formula  space group  case  theory  calculated electronic band gap [eV]
Cd5S2Se3  No. 5  -  HSE  1.68
PdGeSe3  C2/m  -  r2SCAN+rVV10  0.94
(10-10) Ga3RhY2 surface  No. 194  film thickness 9.4 Å  HSE  0.00
(110) AlZn4La5 surface  No. 123  film thickness 10.4 Å  GGA-PBEsol  0.00